At the r²SCAN+D4 level, tetradymite-type Bi2Te2Se (space group R-3m) shows an atomic volume of 33.4 Å3/atom.